Calculated properties

hcp Ru(0001) / C40 VSi2(0001) junction, bottom → top, 3:1 surface cells, ε_max = 1.7%, close-packed rows ∥ / GGA-PBEsol (remark: the same calculation in r2SCAN missed its lab check; an idealized interface) / work of adhesion between the lower Ru and the upper VSi2: 5.29 J m-2
L12 LuPt3 (Pm-3m), at the r2SCAN equilibrium geometry / r²SCAN + Boltzmann transport with a constant mean free path (remark: not checked against measurements) / orbital contribution to the transverse MR ratio (3-axis avg., B·λ = 100 T·nm): 0.88 % / orbital contribution to the transverse MR ratio (3-axis avg., B·λ = 1000 T·nm): 27 % / longitudinal orbital magnetoresistance Δρ/ρ at Bℓ = 100 T nm, averaged over three axes: 0.67 % / longitudinal orbital magnetoresistance Δρ/ρ at Bℓ = 1000 T nm, averaged over three axes: 27 %